Calculated properties

Crystal & Symmetry & Case & measured & Functional & Calculated band gap [eV] \\
\hline
Mg₆ZnInGa & No. 190 & - & - & MVS & 0.00 \\
Al₂O₃ (aluminum oxide) & No. 14 & (010)-oriented surface, 12.0 Å slab & bulk Al2O3 (α, R-3c): band gap 8.8 eV (direct) & rVV10 & 3.22 \\